LAK on r2SCAN geometries run on glassy InGaZnO4, O atom (bonded to 3 In and 2 Ga; 2.80 Å from the defect) at an O vacancy holding one H (charge -1; as H on metal; the missing O was bonded to 2 In, 1 Ga and 1 Zn; nearest metals In at 2.1 Å, Ga at 2.1 Å, Zn at 2.2 Å, In at 2.3 Å and Zn at 3.3 Å) (remark: such values missed their lab check; a learned potential made the glass; it may ionize in a larger cell; metals trap two of the electrons, and in HSE06 such forms are almost never as stable as charge +1) finished: electric quadrupole coupling constant C_Q of the O-17 nucleus = -2.65 MHz
HSE06 on r2SCAN geometries run on amorphous In-Ga-Zn oxide (In:Ga:Zn = 2:2:1), O atom (bonded to 1 In and 2 Ga; 2.66 Å from the defect) at interstitial H (charge +1; as a hydroxyl; nearest metals Ga at 2.3 Å, Zn at 2.6 Å, Ga at 2.9 Å, In at 3.1 Å and Ga at 3.2 Å) (remark: such values missed their lab check; a learned potential made the glass; includes a lasting rearrangement of the glass) finished: electric quadrupole coupling constant C_Q of the O-17 nucleus = 4.91 MHz
DFT (r2SCAN) run on a-In–Ga–Zn–O with cation ratio In:Ga:Zn = 1:1:2, O atom (bonded to 1 Ga and 3 Zn; 3.42 Å from the defect) at interstitial H (charge -1; as a hydroxyl; nearest metals Zn at 2.3 Å, Zn at 2.4 Å, In at 2.5 Å, Zn at 2.8 Å and Zn at 3.1 Å) (remark: such values missed their lab check; a learned potential made the glass; metals trap two of the electrons, and in HSE06 such forms are almost never as stable as charge +1) finished: electric quadrupole coupling constant C_Q of the O-17 nucleus = 2.15 MHz, electric field gradient asymmetry parameter = 0.87
LAK on r2SCAN geometries run on In-Zn-O in the amorphous phase (In:Zn at. ratio 1:5), O atom (bonded to 4 Zn; 3.58 Å from the defect) at an O vacancy (charge 0; the missing O was bonded to 1 In and 3 Zn; nearest metals Zn at 1.6 Å, Zn at 1.7 Å, In at 2.2 Å, Zn at 2.6 Å and Zn at 3.1 Å) (remark: such values missed their lab check; a learned potential made the glass) finished: electric quadrupole coupling constant C_Q of the O-17 nucleus = 2.48 MHz
HSE06 on r2SCAN geometries run on In-Zn-O in the amorphous phase (In:Zn at. ratio 2:1), O atom (bonded to 3 In at 2.04 to 2.15 Å), defect-free quenched configuration #1 (remark: such values missed their lab check; a learned potential made the glass) finished: electric quadrupole coupling constant C_Q of the O-17 nucleus = 4.89 MHz
LAK on r2SCAN geometries run on In-Zn-O in the amorphous phase (In:Zn at. ratio 1:1), O atom (bonded to 4 In; 3.10 Å from the defect) at an O vacancy (charge +2; the missing O was bonded to 2 In and 1 Zn; nearest metals In at 2.0 Å, In at 2.1 Å, Zn at 2.8 Å, Zn at 3.3 Å and Zn at 3.5 Å) (remark: such values missed their lab check; a learned potential made the glass) finished: electric quadrupole coupling constant C_Q of the O-17 nucleus = -0.80 MHz
HSE06 on r2SCAN geometries run on a-In–Ga–Zn–O with cation ratio In:Ga:Zn = 1:3:2, O atom (bonded to 3 In and 1 Zn at 2.02 to 2.23 Å), defect-free quenched configuration #2 (remark: such values missed their lab check; a learned potential made the glass) finished: electric quadrupole coupling constant C_Q of the O-17 nucleus = -2.29 MHz
DFT (r2SCAN) run on In-Ga-O in the amorphous phase (In:Ga at. ratio 3:1), O atom (bonded to 3 In and 1 Ga at 2.01 to 2.28 Å), defect-free quenched configuration #4 (remark: such values missed their lab check; a learned potential made the glass) finished: electric quadrupole coupling constant C_Q of the O-17 nucleus = 3.34 MHz, electric field gradient asymmetry parameter = 0.43